1. TiSiC₂ (space group P3m1), uniaxial strain ε = +1.5% along [11̄00]: PET-OMAD-S (machine-learned potential) elastic strain energy 2.140 meV atom⁻¹, stress along the uniaxial loading direction (positive for tension) 3.910 GPa
2. PbBr₂ (space group Pnma), +2% [100] uniaxial strain, lateral dimensions fixed: rev-vdW-DF2 elastic strain energy 0.955 meV atom⁻¹, stress along the uniaxial loading direction (positive for tension) 0.478 GPa
3. ScIn₂GaN₄ (space group Cmmm), +2.25% [001] uniaxial strain, lateral dimensions fixed: PET-OMat-S (machine-learned potential) elastic strain energy 4.540 meV atom⁻¹, stress along the uniaxial loading direction (positive for tension) 5.159 GPa
4. HfPtSe₄ (space group P2/m), (100) biaxial strain, ε∥ = +1.6%, ε⊥ = 0: MACE-MPA-0+D3(BJ) (machine-learned potential) elastic strain energy 4.474 meV atom⁻¹, average in-plane normal stress (+ tensile, − compressive) 1.906 GPa
5. Hf2ZrCN2 (space group C2), +2.4% biaxial strain in the (001) plane, other dimensions held: SevenNet-0 (machine-learned potential) elastic strain energy 22.69 meV atom⁻¹, average in-plane normal stress (+ tensile, − compressive) 11.82 GPa
6. CaPd₅ (space group P6/mmm), +1.5% shear, axes [112̄0] and [0001]: PET-OMat-S (machine-learned potential) elastic strain energy 0.581 meV atom⁻¹, shear stress 0.681 GPa
7. O3-NaRhO₂, biaxially strained by +0.75% in the (0001) plane: PET-OMat-S (machine-learned potential) elastic strain energy 1.086 meV atom⁻¹, average in-plane normal stress (+ tensile, − compressive) 2.063 GPa
8. Ni₆GeSi (space group P4/mmm), uniaxial strain ε = -1% along [001]: PBE elastic strain energy 0.627 meV atom⁻¹, stress along the uniaxial loading direction (positive for tension) -1.848 GPa
9. ScCu₂InO₄ (space group C2/m), biaxially strained by -0.75% in the (001) plane: PBEsol elastic strain energy 1.076 meV atom⁻¹, average in-plane normal stress (+ tensile, − compressive) -1.747 GPa
10. In2Ga2Se3Te (space group P3m1), +1.5% shear strain between [1-100] and [0001]: r²SCAN+D3(BJ) elastic strain energy 0.187 meV atom⁻¹, shear stress 0.134 GPa
11. In₅GaN₆ (space group Pmm2), biaxially strained by +1.5% in the (001) plane: GFN1-xTB (tight binding) elastic strain energy 2.450 meV atom⁻¹, average in-plane normal stress (+ tensile, − compressive) 1.578 GPa
12. KNbH₃ (space group Pm3̄m), biaxially strained by -1% in the (111) plane: PBE elastic strain energy 1.207 meV atom⁻¹, average in-plane normal stress (+ tensile, − compressive) -1.393 GPa
13. IrAl2 (space group P4/mmm), +3% biaxial strain in the (001) plane: MACE-MPA-0 (machine-learned potential) elastic strain energy 30.80 meV atom⁻¹, average in-plane normal stress (+ tensile, − compressive) 9.092 GPa
14. AlIn2Ga3As6 (space group Cm), +2.4% shear strain between [001] and [010]: MACE-MPA-0 (machine-learned potential) elastic strain energy 1.424 meV atom⁻¹, shear stress 0.741 GPa
15. NiAl (space group C2/m), biaxially strained by +2% in the (010) plane: PBEsol elastic strain energy 7.573 meV atom⁻¹, average in-plane normal stress (+ tensile, − compressive) 4.969 GPa
16. SiGeN₂O (space group P2₁), biaxially strained by +1% in the (100) plane: PBEsol elastic strain energy 1.622 meV atom⁻¹, average in-plane normal stress (+ tensile, − compressive) 2.224 GPa